When Cs$_{2}$BaTa$_{2}$O$_{7}$ in I4/mmm, tetragonal is calculated with r2SCAN+rVV10, the formation enthalpy is -3.0 eV per atom.

When Ba12MoSn4P11 in P1 is calculated with r2SCAN+rVV10 (remark: the magnetic order is undecided), the magnetic moment per atom is 0.1 μB/atom.

When BaAgPO$_{4}$ in P2$_{1}$/c, monoclinic is calculated with DFT (r2SCAN), the shear modulus G is 24 GPa and the E-modulus is 63 GPa.

We ran r2SCAN+U on CoPtO$_{2}$ delafossite and found that its mean atomic volume is 10 A^3/atom.

We ran r2SCAN+rVV10 on Ge5Te2 in P-3m1 and found that its magnetic moment per atom is 0.0 μB/atom.

We ran r2SCAN+rVV10 on SrPb$_{2}$Bi in P4/mmm, tetragonal and found that its D$_{calc}$ is 9.44 g/cc, its energy relative to the most stable decomposition products is 28 meV/atom, its crystal binding energy relative to isolated atoms is 3.14 eV per atom and its Fermi-level density of states is 0.61 per eV per atom.

We ran DFT (r2SCAN) on Nd$_{8}$O$_{9}$Se$_{3}$ in C2/m, monoclinic (remark: 4f moments left out) and found that its magnetic moment per atom is 0.0 μB/atom.

We ran r2SCAN+rVV10 on the (11-20) surface of Ge5O(AsO4)6 in R-3 (remark: about 0.5 eV less on a face of like energy) and found that its semilocal ionization energy is 10.39 eV and its semilocal EA is 6.77 eV.

When NaPrTe$_{2}$ in R-3m, rhombohedral is calculated with r2SCAN+rVV10, the shear modulus G is 20 GPa and the E-modulus is 49 GPa.

When Cs$_{2}$HfNiAs$_{2}$ in P-4m2, tetragonal is calculated with r2SCAN+rVV10, the formation enthalpy is -0.7 eV per atom.

We ran G₀W₀@r2SCAN on Rb$_{2}$LiAlAs$_{2}$ in Ibam, orthorhombic (start: r²SCAN) and found that its smallest vertical quasi-particle gap at the G₀W₀ level with an r²SCAN reference is 3.08 eV and its difference between the direct and fundamental band gaps (G0W0 from r2SCAN) is 0.13 eV.

When AlSi2AsTe6 in R3 is calculated with DFT (r2SCAN), the shear modulus G is 13 GPa and the E-modulus is 33 GPa.

We ran DFT (r2SCAN) on Zr$_{2}$MoC$_{3}$ in P6$_{3}$/mmc, hexagonal and found that its magnetic moment per atom is 0.0 μB/atom.

When Ba$_{4}$Al$_{6}$O$_{12}$(O$_{2}$) in R3m, rhombohedral is calculated with hybrid DFT (HSE06), the calculated minimum vertical gap between the valence and conduction bands is 4.62 eV.

When Y2Zn3 in Cmcm is calculated with DFT (r2SCAN), the bulk elastic modulus is 69 GPa.

We ran r2SCAN+rVV10 on CuCd2InSe4 in I-42m and found that its formation enthalpy is -0.6 eV per atom.

We ran DFT (r2SCAN) on HfZrC in Imma, orthorhombic and found that its shear modulus G is 77 GPa and its E-modulus is 196 GPa.

When Hf$_{2}$TeS$_{3}$ in P-3m1, trigonal is calculated with r2SCAN+rVV10, the D$_{calc}$ is 6.43 g/cc, the energy relative to the most stable decomposition products is 21 meV/atom and the crystal binding energy relative to isolated atoms is 5.76 eV per atom.

When Nb$_{2}$Mo$_{4}$PdHg$_{5}$C$_{4}$ in R-3m, rhombohedral is calculated with DFT (r2SCAN), the D$_{calc}$ is 11.84 g/cc, the energy relative to the most stable decomposition products is 129 meV/atom, the crystal binding energy relative to isolated atoms is 4.64 eV per atom and the Fermi-level density of states is 0.43 per eV per atom.

We ran DFT (r2SCAN) on the (0 1 0) face of Ni$_{2}$PtIrO$_{8}$ in Cmmm, orthorhombic and found that its surface energy γ is 0.7 J/m2.

When Ta$_{4}$Ir$_{5}$Ga in C2/m, monoclinic is calculated with DFT-LDA, the calculated band gap is 0.0 eV.

When KSr2La2BiCu3O10 in P-1 is calculated with DFT (r2SCAN), the magnetic moment per atom is 0.0 μB/atom.

We ran RPA, on RPBE's structures on the (01-12) face of Ti$_{3}$C$_{2}$N in P-3m1, trigonal (sites: 1) and found that its RPA adsorption energy of H is -0.08 eV.

When Li$_{5}$V$_{12}$O$_{30}$ in C2/m, monoclinic (species: H2 H2O O2) is calculated with DFT (r2SCAN), the negative of the reaction energy for H$_{2}$ uptake is 1.56 eV per molecule, the first-step H$_{2}$ uptake by mass is 0.21 %, the negative of the reaction energy for H$_{2}$O uptake is 0.64 eV per molecule, the first-step H$_{2}$O uptake by mass is 0.00 %, the negative of the reaction energy for O$_{2}$ uptake is 2.43 eV per molecule and the first-step O$_{2}$ uptake by mass is 3.3 %.

When KGaTe$_{2}$ in C2/c, monoclinic is calculated with r2SCAN+rVV10, the mean atomic volume is 35 A^3/atom.

When V$_{12}$O$_{13}$ in P-1, triclinic is calculated with hybrid DFT (HSE06), the formation enthalpy is -2.5 eV per atom.

We ran r2SCAN+U+rVV10 on Ni$_{6}$Mo$_{2}$Sb$_{2}$O$_{17}$ in R32, rhombohedral and found that its formation enthalpy is -1.5 eV per atom.

We ran DFT (r2SCAN) on Bi$_{31}$RuO$_{48}$ in R3, rhombohedral (remark: the magnetic order is undecided) and found that its magnetic moment per atom is 0.0 μB/atom.

We ran DFT (r2SCAN) on YFe$_{11}$Al in P4/nmm, tetragonal and found that its formation enthalpy is 0.0 eV per atom.

We ran DFT (r2SCAN) on the (100) surface of V3O in P21/m and found that its vacuum work function is 4.5 eV.

When the (10-1) surface of Na3BiO4 in P2/c is calculated with DFT (r2SCAN), the surface energy γ is 0.6 J/m2.

We ran r2SCAN+rVV10 on Sr$_{3}$Pt$_{2}$ in R-3, rhombohedral and found that its average formation energy E$_{f}$ for a vacancy set is 0.85 eV.